DFT results

compound  symmetry  functional  result
LaCu8Zn4  I4/mmm  r2SCAN  average Bader charge of La 1.51 e; average Bader charge of Cu -0.18 e; average Bader charge of Zn -0.02 e
Zr$_{2}$AgAl$_{2}$  P4/mbm  r2SCAN  average Bader charge of Zr 1.20 e; average Bader charge of Ag -1.92 e; average Bader charge of Al -0.24 e
ZrPd$_{6}$Au$_{5}$  Cmmm  r2SCAN  average Bader charge of Zr 1.88 e; average Bader charge of Pd -0.12 e; average Bader charge of Au -0.23 e
C7H5AgN2  P2_1/c, monoclinic  r²SCAN+rVV10  average Bader charge of Ag 0.54 e; average Bader charge of C 0.25 e; average Bader charge of N -1.29 e; average Bader charge of H 0.06 e
EuPd$_{2}$Ge  Pnma  r2SCAN  average Bader charge of Eu 1.37 e; average Bader charge of Pd -0.63 e; average Bader charge of Ge -0.11 e
C$_{6}$H$_{7}$ClN$_{2}$O$_{2}$  P$\bar{1}$  r²SCAN+rVV10  average Bader charge of C 0.09 e; average Bader charge of H 0.29 e; average Bader charge of O -0.49 e; average Bader charge of N -0.41 e; average Bader charge of Cl -0.76 e
Fe4Rh2Pd2Pt  C2/m  r2SCAN  average Bader charge of Fe 0.60 e; average Bader charge of Rh -0.50 e; average Bader charge of Pd -0.32 e; average Bader charge of Pt -0.75 e
Na$_{5}$YW$_{4}$O$_{16}$  I4$_{1}$/a  r2SCAN  average Bader charge of Na 0.90 e; average Bader charge of Y 2.34 e; average Bader charge of W 2.97 e; average Bader charge of O -1.17 e
Ca2RhGa3  R-3m  r2SCAN  average Bader charge of Ca 1.31 e; average Bader charge of Rh -1.11 e; average Bader charge of Ga -0.50 e
BaCuGa$_{2}$Si  Imm2  r2SCAN  average Bader charge of Ba 1.19 e; average Bader charge of Cu -0.24 e; average Bader charge of Ga -0.15 e; average Bader charge of Si -0.64 e
Pd$_{2}$Pt$_{3}$Ge$_{2}$  C2/m  r2SCAN  average Bader charge of Pd -0.03 e; average Bader charge of Pt -0.43 e; average Bader charge of Ge 0.67 e
Cs2Dy2US6  C2/m, monoclinic  r²SCAN+rVV10  average Bader charge of Cs 0.82 e; average Bader charge of Dy 1.96 e; average Bader charge of U 2.14 e; average Bader charge of S -1.28 e